Mg4Ag5Ga2 in P2/m by DFT (r2SCAN) -> CIELAB lightness 91, a* -1, CIELAB b* 0.00, C* (CIELAB color) 1
BaRhPdSn2 in I-4m2 by DFT (r2SCAN) -> CIELAB lightness 70, a* -3, CIELAB b* 0.00, C* (CIELAB color) 3
D022 TaAl3 in I4/mmm by DFT (r2SCAN) -> CIELAB lightness 78, a* 2, CIELAB b* -3, C* (CIELAB color) 3
Ta2CTeS in P3m1 by r2SCAN+rVV10 -> CIELAB lightness 74, a* -8, CIELAB b* 14, C* (CIELAB color) 16